## trigonal CoPdNi [#156], Au dopant on a Ni site (site 3 of 4), 8.33% Au-doped
PBEsol results
D(E) averaged from about 0.4 eV below to about 0.4 eV above EF: 1.177 states/eV per atom
spin polarization near the Fermi level: -58.74 %
net magnetic moment of the simulation cell (spin only): 31.85 μ_B
largest single-site spin moment (m_max): 1.893 μ_B

## orthorhombic NbMo₅PtAg [#25], neutral Mo-on-Nb antisite, 32-atom supercell
r2SCAN+rVV10+SOC results
D(E) averaged from about 0.4 eV below to about 0.4 eV above EF: 0.930 states/eV per atom

## monoclinic Ga₂Ti₂O₇(010) slab [#14], slab thickness = 4.9 Å
r²SCAN results
electron affinity (EA): 4.09 eV

## trigonal GaAl₂N₂P [#156], Mg dopant on an Al site (site 3 of 4), site fraction 1/16
MS0 results
remark: doubtful: it includes the strain energy of another functional's geometry
substitution energy E_sub: 0.04 eV

## rhombohedral Rh₄SiP [#166], As dopant on a P site, site fraction 1/4
r²SCAN results
cell length a: 3.939 angstrom
lattice parameter c: 19.20 angstrom
mean distance between the dopant and its 8 nearest neighbours: 2.438 angstrom
per-atom volume change ΔV/V0: 1.301 %

## tetragonal Rh₄InSn₆(100) slab [#121], slab thickness = 10.3 Å
r²SCAN results
mean NN distance: 2.632 angstrom
vertical distance between the film's topmost and bottommost nuclei: 9.032 angstrom
minimum interatomic distance: 2.533 angstrom

## monoclinic TaSn₂S₂Se₄ [#12]
r2SCAN+D3(BJ) results
D(E) averaged from about 0.2 eV below to about 0.2 eV above EF: 0.183 states/eV per atom

## tetragonal BaInAlTe₄(101) slab [#125], slab thickness = 8.1 Å
r²SCAN results
γ_surf: 0.44 J/m^2

## hexagonal Na₂AuSn₃ [#194], neutral Sn-on-Au antisite, pure-element reservoirs, 24-atom supercell
mBEEF results
remark: doubtful: it includes the strain energy of another functional's geometry
E_f: 1.41 eV

## triclinic SrCaRu₂Pb₄O₁₂ [#2]
mBEEF results
remark: doubtful: it includes the strain energy of another functional's geometry
energy of mixing ΔE_mix (reference states: SrRuPb₂O₆ and CaRuPb₂O₆, both in space group P21/c): 5.568 meV per atom

## triclinic Cu₃Nb₂O₈(010) slab [#2], slab thickness = 14.4 Å
PBEsol results
remark: not the ground state; doubtful
γ_surf: 2.14 J/m^2

## orthorhombic CaO₂(100) slab [#33], slab thickness = 7.0 Å
PBEsol+D3(BJ) results
remark: doubtful: it includes the strain energy of another functional's geometry
γ_surf: 1.53 J/m^2

## tetragonal Mo₈Ru(110) slab [#139], slab thickness = 6.6 Å
HSE06 results
D(E) averaged from about 0.2 eV below to about 0.2 eV above EF: 0.782 states/eV per atom

## Pt3Zn2, (0001) film, about 11 Å thick ({111} on the underlying cubic axes), with Ir for the outermost Pt
r²SCAN results
D(E) averaged from about 0.2 eV below to about 0.2 eV above EF: 0.772 states/eV per atom

## orthorhombic HfNiP [#62], neutral Ni vacancy, pure-element reservoirs, 24-atom supercell
HSE06 results
remark: doubtful: it includes the strain energy of another functional's geometry
E_f: 1.09 eV

## tetragonal GdTe₂ [#129]
PBEsol results
cell length a: 4.385 angstrom
lattice parameter c: 8.850 angstrom
density ρ: 8.048 g/cc
mean NN distance: 3.149 angstrom
minimum interatomic distance: 3.101 angstrom

## cubic La₇In [#225]
r2SCAN+SOC results
D(E) averaged from about 0.4 eV below to about 0.4 eV above EF: 1.379 states/eV per atom

## rhombohedral ZnO [#160], neutral Zn vacancy (site 1 of 4), 32-atom supercell
DSH results
calculated energy gap between occupied and unoccupied states: 1.655 eV
net magnetic moment of the simulation cell (spin only): 2 μ_B
largest single-site spin moment (m_max): 0.646 μ_B

## Co5Pt6Cu [Cmmm], (010) surface, 17.1 Å film
r²SCAN results
γ_surf: 2.14 J/m^2

## PtAl₄Ge, thin film exposing the (101) face, approximately 14 Å thick, indexed in the ordered unit cell, with Tl on the outermost Al sites
v2-sregTM results
workfunction: 3.89 eV

## monoclinic ScGeSbTe₄ [#8]
sX-LDA results
calculated band-gap energy: 0.63 eV

## monoclinic Pt₂Pd₃Zn₂ [#12]
r²SCAN results
E_f: -0.37 eV per atom

## Mo2SeTe3 [Cm]
HISS results
CBM effective mass: 0.53 mₑ

## monoclinic InGa₃Al₂As₆ [#5]
DD-r2SCANH results
calculated largest Eg near the Fermi energy: 1.809 eV
calculated energy gap between occupied and unoccupied states: 1.809 eV

## rhombohedral BaCa₃Rh₈In₄ [#166]
SevenNet-l3i5 (machine-learned potential) results
Voigt–Reuss–Hill shear modulus: 17.95 GPa
isotropic Young's modulus in the Voigt–Reuss–Hill (VRH) scheme: 48.23 GPa
c11: 121.7 GPa
c12: 88.22 GPa
c13: 11.62 GPa
c33: 61.21 GPa

## hexagonal Pd2Ge [P-62m]
r²SCAN results
D(E) averaged from about 0.4 eV below to about 0.4 eV above EF: 0.229 states/eV per atom
Voigt–Reuss–Hill shear modulus: 40.07 GPa
isotropic Young's modulus in the Voigt–Reuss–Hill (VRH) scheme: 111.3 GPa
c11: 225.3 GPa
c12: 144.8 GPa
c13: 158.7 GPa

## CdHg3Te4 [R3m], (11-20) surface, 11.5 Å film
LDA results
electron affinity (EA): 4.36 eV

## tetragonal CoNi₆Cu [#123], Zn dopant on a Ni site (next to 4 Co and 8 Ni), site fraction 1/24
N12 results
remark: doubtful: it includes the strain energy of another functional's geometry
substitution energy E_sub: -0.39 eV

## NiGe [P213]
PBEsol+DMFT results
maximum dynamically screened moment of a d shell in the paramagnetic state: 0.039 μ_B
maximum equal-time d-shell moment: 0.973 μ_B
quasiparticle mass enhancement factor m*/mb: 1.188

## tetragonal RbAuC₂ [#123]
LDA results
calculated largest Eg near the Fermi energy: 1.947 eV
calculated energy gap between occupied and unoccupied states: 1.947 eV

## cubic CoAsTe(001) slab [#198], slab thickness = 14.8 Å
r²SCAN results
γ_surf: 0.86 J/m^2

## Mg4CdHgSe6 [P1]
MS0 results
remark: doubtful
mh* (harmonic average over directions): 0.570 mₑ